Computed values

NiPd2 in I4/mmm, point defect H_i^{×}, 27-atom cell; r²SCAN+rVV10; total spin moment per cell 14.5 μ_B
orthorhombic beryllium silicon nitride, point defect In_Si, 1 in 8; r²SCAN+D3(BJ); total spin moment per cell 1 μ_B; max. atomic spin moment m_s 0.232 μ_B